Simulation summary

formula & space group & functional & computed E_gap [eV] \\
\hline
hexagonal barium iodide (BaI2) & P-62m, no. 189 & r²SCAN+rVV10 & 3.35 \\
Tl2Sn2Te3 & I213 & r²SCAN+rVV10 & 0.58 \\
rhombohedral Y2Sr2As3Cl & R-3m, no. 166 & HSE06 & 0.52 \\
monoclinic lanthanum titanium oxide (La2TiO5) & P21/m, no. 11 & r2SCAN & 3.75 \\
monoclinic Li7Si2O10As & Cm, no. 8 & r2SCAN & 5.45 \\
NaBiO2 & C2/c & HSE06 & 2.19 \\
orthorhombic CdCsBS3 & Aem2, no. 39 & r2SCAN & 2.56 \\
monoclinic potassium lanthanum palladium oxide (KLaPdO3) & C2/m, no. 12 & HSE06 & 2.17 \\
LuAgSe2 & I41md & HSE06 & 1.44 \\
CoCuO2 delafossite & - & r²SCAN+U & 1.33 \\
CuAuO2 & P63/mmc & r2SCAN & 0.00 \\
LiClO3 & Pmn21 & HSE06 & 5.19 \\
Li5CuN2 & Immm & r2SCAN & 0.51 \\
RbSn2Cl5 & I4/mcm & HSEsol & 3.72 \\
cubic sodium manganese aluminum hydride (Na2MnAlH6) & Fm-3m, no. 225 & r2SCAN & 0.00 \\
orthorhombic rubidium platinum telluride (Rb2PtTe) & Cmcm, no. 63 & HSE06 & 1.41 \\